At the r2SCAN level, Sr₂CoScPO₃ (space group P4/nmm) shows a C11 of 192 GPa, a C12 of 89.7 GPa, a C13 of 64.5 GPa, a C33 of 145 GPa, a C44 of 58.2 GPa and a C66 of 79.1 GPa.

At the r2SCAN level, Ir-193 Moessbauer spectrometry of Ir₂SnGe (space group Pmmn) shows an isomer shift at Ir nuclei with respect to a metallic Ir absorber of -0.45 mm/s.

At the r2SCAN level, Nb₆CrRh (space group I4/mmm) shows an average Bader charge of Nb of 0.29 e, an average Bader charge of Cr of -0.21 e and an average Bader charge of Rh of -1.51 e.

At the r2SCAN level, Ba7Sn3N2 (space group Cmmm) shows an imaginary part of the interband dielectric function at 3 eV of 11 and an imaginary part of the interband dielectric function at 5 eV of 4.4.

At the r2SCAN level, Co10B3Sb (space group Fm-3m) shows a closest Co–B contact distance of 2.05 Å and a closest Co–Sb contact distance of 2.42 Å.

According to r²SCAN+rVV10, K₂Hg₂CdSe₄ (space group C2/m) has an occupation n_3p per K atom of 6.0, an occupied K 3p band centre relative to the VBM of -13.82 eV, an occupation n_5d per Hg atom of 10, an occupied Hg 5d band centre relative to the VBM of -6.69 eV, an occupation n_4d per Cd atom of 10 and an occupied Cd 4d band centre relative to the VBM of -8.41 eV.

At the r2SCAN level, Sc₃IrCu (space group Cmcm) shows a (ρλ)_max (worst transport axis) of 19.6 ×10⁻¹⁶ Ω m².

According to r2SCAN, Pd3ZnAl2 (space group P4/mmm) has an electric field gradient (EFG) Vzz at zinc nuclei of -0.61 ×10²¹ V/m², a η of the EFG at Zn of 0.00, a Zn quadrupolar coupling constant CQ (absolute value) of 1.81 MHz, a max. NQR freq. (Zn) of 0.543 MHz, an electric field gradient (EFG) Vzz at aluminum nuclei of 0.05 ×10²¹ V/m² and a η of the EFG at Al of 0.00.

According to r2SCAN, BaPd₂In (space group P6₃/mmc) has a C11 of 106 GPa, a C12 of 55.3 GPa, a C13 of 25.3 GPa, a C33 of 67.9 GPa and a C44 of 12.4 GPa.

At the r2SCAN level, HoTi2Ga4 (space group I4/mmm) shows a C11 of 200 GPa, a C12 of 82.8 GPa, a C13 of 51.1 GPa, a C33 of 173 GPa, a C44 of 48.9 GPa and a C66 of 100 GPa.

According to r2SCAN, TlZnCrSe₃ (space group P2₁/m) has an electric field gradient (EFG) Vzz at thallium nuclei of 6.31 ×10²¹ V/m², a η of the EFG at Tl of 0.91, an electric field gradient (EFG) Vzz at zinc nuclei of -2.00 ×10²¹ V/m², a η of the EFG at Zn of 0.79, a Zn quadrupolar coupling constant CQ (absolute value) of 5.90 MHz and a max. NQR freq. (Zn) of 1.61 MHz.

At the r2SCAN level, ScCo₂RuB (space group P4/mmm) shows an unscreened free-carrier plasma energy ħω_p of 2.68 eV, a minimum Drude plasma frequency over polarization directions of 2.56 eV, a first (lowest) plasmon energy of 14.83 eV, a solar absorptance of an opaque sample of 46 %, a daylight transmittance of a 10 nm film of 17 % and a hyperbolic window width of 0.00 eV.